crystal	case	functional	remark	excess stress per surface in the direction of the 3.10 Å cell edge (positive values tensile) [N/m]	excess stress per surface transverse to the 3.10 Å cell edge (positive values tensile) [N/m]	absolute in-plane excess shear stress per surface parallel to the 3.10 Å cell edge [N/m]
free-standing wurtzite (P6_3mc) AlN(0001) slab with 4 cation layers	bare, faces named by its polarization as cut	r2SCAN+rVV10	not checked against measurements; the film left that phase as it relaxed, and what it became depends on the search	-12.32	-12.32	0.00